Computed values

DFT (r2SCAN) gives β-phase Ga₂O₃ (C2/m) doped on Ga sites to Sb/(Sb + Ga) = 1.67 at.% (6.3×10²⁰ Sb atoms/cm³) (periodic array of neutral dopants, site beside 6 O, at the undoped r2SCAN lattice, site symmetry m) (remark: not checked against measurements; another form is close in energy, and other methods may prefer it) a mean nearest-neighbor distance of Sb of 2.222 Å, a shortest nearest-neighbor distance of Sb of 2.170 Å, a longest nearest-neighbor distance of Sb of 2.297 Å, a displacement of Sb from the lattice site of 0.13 Å, a mean nearest-neighbor distance of the replaced atom in the undoped host of 1.998 Å and a mean linear lattice strain if the cell were freed of 0.308 %.
DFT (r2SCAN) gives Sb-doped Si₃Ge (P-4m2, 2.08% of Ge sites substituted, 2.5×10²⁰ cm⁻³) (ordered alloy, periodic array of neutral dopants, at the undoped r2SCAN lattice, site symmetry -42m) (remark: not checked against measurements) a mean nearest-neighbor distance of Sb of 2.566 Å, a displacement of Sb from the lattice site of 0.00 Å and a mean nearest-neighbor distance of the replaced atom in the undoped host of 2.396 Å.
DFT (r2SCAN) gives rhombohedral InGaZnO₄ (R3m) with Sb substituting for 25% of the Zn (3.1×10²¹ dopants per cm³) (crystal with Ga and Zn in separate layers, periodic array of neutral dopants, at the undoped r2SCAN lattice, site symmetry m) (remark: not checked against measurements) a mean nearest-neighbor distance of Sb of 2.133 Å, a shortest nearest-neighbor distance of Sb of 2.072 Å, a longest nearest-neighbor distance of Sb of 2.159 Å, a displacement of Sb from the lattice site of 0.32 Å, a mean nearest-neighbor distance of the replaced atom in the undoped host of 1.987 Å and a mean linear lattice strain if the cell were freed of 1.391 %.
DFT (r2SCAN) predicts that crystalline germanium (Fd-3m) with 2.0×10²⁰ cm⁻³ of antimony impurities occupying 0.463% of the lattice sites (periodic array of neutral dopants, at the undoped r2SCAN lattice, site symmetry -43m) (remark: not checked against measurements) has a mean nearest-neighbor distance of Sb of 2.634 Å, a displacement of Sb from the lattice site of 0.00 Å and a mean nearest-neighbor distance of the replaced atom in the undoped host of 2.458 Å.
DFT (r2SCAN) gives Sb-doped Si₃Ge (P-4m2, 2.08% of Si sites substituted, 7.5×10²⁰ cm⁻³) (ordered alloy, periodic array of neutral dopants, site beside 2 Si and 2 Ge, at the undoped r2SCAN lattice, site symmetry mm2) (remark: not checked against measurements; another form is close in energy, and other methods may prefer it) a mean nearest-neighbor distance of Sb of 2.588 Å, a shortest nearest-neighbor distance of Sb of 2.567 Å, a longest nearest-neighbor distance of Sb of 2.608 Å, a displacement of Sb from the lattice site of 0.01 Å and a mean nearest-neighbor distance of the replaced atom in the undoped host of 2.379 Å.
DFT (r2SCAN) gives 1.3×10²¹ cm⁻³ Sb-doped SiC (polytype 4H, P63mc, Si-site dopant fraction 2.78%) (periodic array of neutral dopants, site beside 4 C (quasi-cubic), at the undoped r2SCAN lattice, site symmetry 3m) (remark: not checked against measurements; another form is close in energy, and other methods may prefer it) a mean nearest-neighbor distance of Sb of 2.056 Å, a shortest nearest-neighbor distance of Sb of 2.054 Å, a longest nearest-neighbor distance of Sb of 2.062 Å, a displacement of Sb from the lattice site of 0.01 Å, a mean nearest-neighbor distance of the replaced atom in the undoped host of 1.885 Å and a mean linear lattice strain if the cell were freed of 0.435 %.
DFT (r2SCAN) gives InGaZnO₄:Sb (R3m) at a doping concentration of 7.7×10²⁰ cm⁻³ (6.25% of Zn replaced) (crystal with Ga and Zn in separate layers, periodic array of neutral dopants, at the undoped r2SCAN lattice, site symmetry m) (remark: not checked against measurements) a mean nearest-neighbor distance of Sb of 2.127 Å, a shortest nearest-neighbor distance of Sb of 2.059 Å, a longest nearest-neighbor distance of Sb of 2.166 Å, a displacement of Sb from the lattice site of 0.28 Å, a mean nearest-neighbor distance of the replaced atom in the undoped host of 1.987 Å and a mean linear lattice strain if the cell were freed of 0.353 %.
DFT (r2SCAN) predicts that InGaZnO₄:Sb (R3m) at a doping concentration of 7.7×10²⁰ cm⁻³ (6.25% of Ga replaced) (crystal with Ga and Zn in separate layers, periodic array of neutral dopants, at the undoped r2SCAN lattice, site symmetry 3m) (remark: not checked against measurements) has a mean nearest-neighbor distance of Sb of 2.116 Å, a shortest nearest-neighbor distance of Sb of 2.100 Å, a longest nearest-neighbor distance of Sb of 2.154 Å, a displacement of Sb from the lattice site of 0.04 Å and a mean nearest-neighbor distance of the replaced atom in the undoped host of 1.932 Å.
DFT (r2SCAN) predicts that ZnO (P63mc) with Sb on 2.78% of the Zn sites (1.2×10²¹ cm⁻³) (periodic array of neutral dopants, at the undoped r2SCAN lattice, site symmetry 3m) (remark: not checked against measurements; another form is close in energy, and other methods may prefer it) has a mean nearest-neighbor distance of Sb of 2.161 Å, a shortest nearest-neighbor distance of Sb of 2.040 Å, a longest nearest-neighbor distance of Sb of 2.524 Å, a displacement of Sb from the lattice site of 0.17 Å, a mean nearest-neighbor distance of the replaced atom in the undoped host of 1.973 Å and a mean linear lattice strain if the cell were freed of 0.495 %.
DFT (r2SCAN) gives β-phase Ga₂O₃ (C2/m) doped on Ga sites to Sb/(Sb + Ga) = 2.5 at.% (9.5×10²⁰ Sb atoms/cm³) (periodic array of neutral dopants, site beside 6 O, at the undoped r2SCAN lattice, site symmetry m) (remark: not checked against measurements) a mean nearest-neighbor distance of Sb of 2.219 Å, a shortest nearest-neighbor distance of Sb of 2.170 Å, a longest nearest-neighbor distance of Sb of 2.290 Å, a displacement of Sb from the lattice site of 0.14 Å, a mean nearest-neighbor distance of the replaced atom in the undoped host of 1.998 Å and a mean linear lattice strain if the cell were freed of 0.455 %.
DFT (r2SCAN) predicts that rhombohedral InGaZnO₄ (R3m) with Sb substituting for 25% of the Ga (3.1×10²¹ dopants per cm³) (crystal with Ga and Zn in separate layers, periodic array of neutral dopants, at the undoped r2SCAN lattice, site symmetry 3m) (remark: not checked against measurements) has a mean nearest-neighbor distance of Sb of 2.122 Å, a shortest nearest-neighbor distance of Sb of 2.055 Å, a longest nearest-neighbor distance of Sb of 2.333 Å, a displacement of Sb from the lattice site of 0.11 Å and a mean nearest-neighbor distance of the replaced atom in the undoped host of 1.932 Å.
DFT (r2SCAN) predicts that heavily doped SiGe (F-43m) with 0.926% substitution of Ge by Sb ([Sb] = 2.2×10²⁰ cm⁻³) (ordered alloy, periodic array of neutral dopants, at the undoped r2SCAN lattice, site symmetry -43m) (remark: not checked against measurements) has a mean nearest-neighbor distance of Sb of 2.573 Å, a displacement of Sb from the lattice site of 0.00 Å and a mean nearest-neighbor distance of the replaced atom in the undoped host of 2.402 Å.